The reaction HfCp(NMe2)3 → C11H22HfN3* + H* (by C-H scission; HfCp(NMe2)3 = (cyclopentadienyl)tris(dimethylamido)hafnium) at a full inhibitor layer of 3-hexyne (bound by hexyne → C6H9* + ½ H2; 3.4 per nm²) on clean (110) surface of tungsten (1.48 nm² of surface per supercell) was studied in optB88-vdW//r2SCAN+rVV10 (remark: not checked against measurements), where its transition-state energy (relative to the separated reactants) equals 1.84 eV, its activation barrier (from the adsorbed state) equals 2.84 eV and its shift of the transition-state energy by the inhibitor (inhibited less uninhibited surface, each at its best site) equals 4.37 eV.